Calculated properties

thermal ALD of TiSi2 on Si/Ti-terminated C54-TiSi2(131) (axes a < b < c) from Ti(CH3)2Cp2, then SiH4, doses: 10 Pa for 2 s then 100 Pa for 10 s, with 5 s purges by a mean-field microkinetic model on RPBE//rev-vdW-DF2 (worse than guessing on published processes) (remark: this model missed its lab check; the model has no sink for the precursor's carbon, so any that stays limits growth; saturation is unsure, as dense layers rebuild the surface; no growth of TiSi2, with solid SiC favoured; that may be false, as this functional puts deposition too far uphill) -> net per-cycle Si growth at 100 °C 0.00 atoms/nm², net per-cycle Ti growth at 100 °C 0.00 atoms/nm², net per-cycle Si growth at 200 °C 0.00 atoms/nm², net per-cycle Ti growth at 200 °C 0.00 atoms/nm², net per-cycle Si growth at 300 °C 0.00 atoms/nm², net per-cycle Ti growth at 300 °C 0.00 atoms/nm²